DFT results

Formula	Symmetry	System	Theory	Result
KIn3I4	Cmmm	-	HSE06	formation energy per atom -0.8 eV atom⁻¹
TiCoPtAl	F-43m	-	r2SCAN+rVV10	formation energy per atom -0.9 eV atom⁻¹
CoPtCu5	Cm	+2% (001) biaxial strain	PBEsol	density of states N(E) averaged over approximately EF ± 0.2 eV 0.723 states/eV per atom; spin polarisation near the Fermi level -55.40 %; largest atomic spin magnetic moment 1.627 Bohr magnetons; strain energy 8.440 meV atom⁻¹; avg. in-plane stress (+ = tension) 5.633 GPa
CuIF6	P3m1	-	PBEsol+DMFT	largest local d moment surviving at long times in the paramagnet 0.956 Bohr magnetons; largest instantaneous d-shell magnetic moment 0.995 Bohr magnetons